cluster of 5 Bi atoms on Si(111) terminated by a single H on each top Si atom, lowest-energy structure found, unreacted with the surface by DFT-PBEsol (remark: the same calculation in r2SCAN+rVV10 missed its lab check) -> binding energy per atom against free atoms (positive if bound) 2.31 eV, energy to split into adsorbed clusters of 3 and 2 atoms 2.55 eV